Computed values

Bi2GaAlSb4 in I-42m, no. 121 | r2SCAN | density 5.784 g/cm³ | average nearest-neighbor distance ⟨dNN⟩ 2.781 Å | lattice parameter a 6.386 Å | c lattice constant 14.10 Å | average distance from Bi to its 4 nearest neighbors 3.058 Å
Ga2SeS in R3m, no. 160, atomically thin sheet, 4 layers | PBE+D3(BJ) | computed smallest valence-to-conduction band gap at the same k-point 1.127 eV